| Crystal | Space group | Case | Theory | Remark | Result |
|---|---|---|---|---|---|
| rhombohedral MnCo₂Al₄ | R3̄m, No. 166 | - | r2SCAN meta-GGA | not the ground state | magnetic moment 0.5 μB per atom |
| orthorhombic WAlO₄ | Cmmm, No. 65 | (001)-plane biaxial strain: -2% | DFT-LDA | - | density of states within about 0.2 eV of the Fermi level 0.218 states/eV per atom; energy relative to the unstrained cell 13.93 meV/atom; mean in-plane stress, positive in tension -11.25 GPa |
| RbIBr2 | R-3m | - | DFT (PBEsol) | - | volume 36 Å³ per atom |
| rhombohedral In₇N₂P₄As | R3m, No. 160 | -2.25% strain along the [112̄0] axis, no transverse cell relaxation | PET-MAD-S 1.6 (machine-learned potential) | - | lowest optical phonon at the zone centre (negative if imaginary) 27.88 cm⁻¹ |
| tetragonal CuAl₂PS₂ | I4̄m2, No. 119 | - | LAK | doubtful: it includes the strain energy of another functional's geometry | formation energy -0.9 eV per atom |
| orthorhombic MgZr₃ | Cmcm, No. 63 | - | DFT (PBEsol) | - | elastic Debye temperature 248.0 K |
| cubic thallium astatide | Fm3̄m, No. 225 | - | r2SCAN meta-GGA | - | volume 46 Å³ per atom |
| tetragonal Rb₂ZnH₄ | I4/mmm, No. 139 | - | AM05 | without LO-TO splitting | highest zone-center phonon 1052 cm⁻¹ |